DFT results

HSE06 predicts that monoclinic Co2NiPt3Si6 (Pm, no. 6) has a computed band gap Eg of 0.00 eV. MACE-MPA-0+D3(BJ) (machine-learned potential) predicts that a neutral vacant O site (next to 3 Mg and 1 Sn) in monoclinic Mg4SnSiO8 (C2/m, no. 12) (28-atom simulation cell, with respect to the elemental phases) has a ΔEf of 5.03 eV.